Computed values

We ran DD-r2SCAN on interstitial C in monoclinic HfO2 (P21/c) (net spin 1 μB at charge -3 and 0 μB at charge -4, in a metastable form at charge -4) (remark: one charge is never the lowest (negative U); the same atoms are lower as another defect; such values missed their lab check) and found that its relaxation energy (charge -3, from the geometry of charge -4) is 1.63 eV, its Huang Rhys factor (charge -3, from the geometry of charge -4) is 82, its effective phonon energy (charge -3, along the -3/-4 configuration coordinate) is 17 meV, its relaxation energy (charge -4, from the geometry of charge -3) is 1.32 eV, its Huang Rhys factor (charge -4, from the geometry of charge -3) is 71 and its effective phonon energy (charge -4, along the -3/-4 configuration coordinate) is 15 meV.
When the germanium–vacancy complex (Ge<sub>Si</sub>–Va<sub>Si</sub>) in Si (total spin moment of 0 μB in the 0 charge state and 1 μB in the -1 charge state, with a metastable structure in the -1 charge state) is calculated with DD-r2SCAN (remark: the spin is unsure; a lower electronic state was found; such values missed their lab check), the relaxation energy (charge 0, from the geometry of charge -1) is 0.17 eV, the Huang Rhys factor (charge 0, from the geometry of charge -1) is 13, the effective phonon energy (charge 0, along the 0/-1 configuration coordinate) is 13 meV, the relaxation energy (charge -1, from the geometry of charge 0) is 0.18 eV, the Huang Rhys factor (charge -1, from the geometry of charge 0) is 15 and the effective phonon energy (charge -1, along the 0/-1 configuration coordinate) is 12 meV.
We ran DD-r2SCAN on Li on Ga's site next to interstitial H in wurtzite GaN (P63mc) (net spin 1 μB at charge 0 and 0 μB at charge -1) (remark: from an extrapolated curve; such values missed their lab check) and found that its relaxation energy (charge 0, from the geometry of charge -1) is 0.57 eV and its Huang Rhys factor (charge 0, from the geometry of charge -1) is 14.
When an iron interstitial in 4H-SiC (total spin moment of 3 μB in the +1 charge state and 2 μB in the 0 charge state, with a metastable structure in the +1 charge state) is calculated with HSE06 (remark: such values missed their lab check), the relaxation energy (charge +1, from the geometry of charge 0) is 0.39 eV, the Huang Rhys factor (charge +1, from the geometry of charge 0) is 6.1, the effective phonon energy (charge +1, along the +1/0 configuration coordinate) is 56 meV, the relaxation energy (charge 0, from the geometry of charge +1) is 0.38 eV, the Huang Rhys factor (charge 0, from the geometry of charge +1) is 5.8 and the effective phonon energy (charge 0, along the +1/0 configuration coordinate) is 57 meV.
We ran HSE06 on the fluorine–hydrogen complex (F<sub>i</sub>–H<sub>i</sub>) in InGaZnO<sub>4</sub> (indium gallium zinc oxide) (P2/m, monoclinic) (cation-ordered cell, M = 1 μB at charge +1, M = 0 μB at charge 0) (remark: the same atoms are lower as another defect; from an extrapolated curve; such values missed their lab check) and found that its relaxation energy (charge +1, from the geometry of charge 0) is 1.09 eV and its Huang Rhys factor (charge +1, from the geometry of charge 0) is 38.
We ran HISS on substitutional arsenic on the silicon site in beta-Si<sub>3</sub>N<sub>4</sub> (total spin moment of 1 μB in the -4 charge state and 0 μB in the -5 charge state) (remark: it has rearranged away from the named sites; one charge is never the lowest (negative U); an unsure charge correction; such values missed their lab check) and found that its relaxation energy (charge -4, from the geometry of charge -5) is 0.90 eV, its Huang Rhys factor (charge -4, from the geometry of charge -5) is 23, its effective phonon energy (charge -4, along the -4/-5 configuration coordinate) is 31 meV, its relaxation energy (charge -5, from the geometry of charge -4) is 1.47 eV, its Huang Rhys factor (charge -5, from the geometry of charge -4) is 28 and its effective phonon energy (charge -5, along the -4/-5 configuration coordinate) is 47 meV.
When a vacant silicon site in alpha-quartz SiO<sub>2</sub> (total spin moment of 0 μB in the 0 charge state and 1 μB in the -1 charge state, with a metastable structure in the 0 charge state) is calculated with r²SCAN (remark: may be a broken-symmetry spin state; one charge is never the lowest (negative U); such values missed their lab check), the relaxation energy (charge 0, from the geometry of charge -1) is 1.29 eV, the Huang Rhys factor (charge 0, from the geometry of charge -1) is 65, the effective phonon energy (charge 0, along the 0/-1 configuration coordinate) is 15 meV, the relaxation energy (charge -1, from the geometry of charge 0) is 1.35 eV, the Huang Rhys factor (charge -1, from the geometry of charge 0) is 45 and the effective phonon energy (charge -1, along the 0/-1 configuration coordinate) is 24 meV.
When a gold interstitial in alpha-Al<sub>2</sub>O<sub>3</sub> (R-3c, rhombohedral) (total spin moment of 0 μB in the +5 charge state and 1 μB in the +4 charge state) is calculated with HSE06 (remark: the same atoms are lower as another defect; one charge is never the lowest (negative U); an unsure charge correction; such values missed their lab check), the relaxation energy (charge +5, from the geometry of charge +4) is 1.41 eV, the Huang Rhys factor (charge +5, from the geometry of charge +4) is 19, the effective phonon energy (charge +5, along the +5/+4 configuration coordinate) is 66 meV, the relaxation energy (charge +4, from the geometry of charge +5) is 1.58 eV, the Huang Rhys factor (charge +4, from the geometry of charge +5) is 23 and the effective phonon energy (charge +4, along the +5/+4 configuration coordinate) is 61 meV.
We ran HSE06 on Li on Ga's site in β-Ga2O3 (C2/m) (on the Ga site with 6 O neighbours at a mean 2.00 Å, net spin 1 μB at charge -1 and 0 μB at charge -2, in a metastable form at charge -1) (remark: such values missed their lab check) and found that its relaxation energy (charge -1, from the geometry of charge -2) is 0.82 eV, its Huang Rhys factor (charge -1, from the geometry of charge -2) is 18, its effective phonon energy (charge -1, along the -1/-2 configuration coordinate) is 37 meV, its relaxation energy (charge -2, from the geometry of charge -1) is 1.25 eV, its Huang Rhys factor (charge -2, from the geometry of charge -1) is 26 and its effective phonon energy (charge -2, along the -1/-2 configuration coordinate) is 43 meV.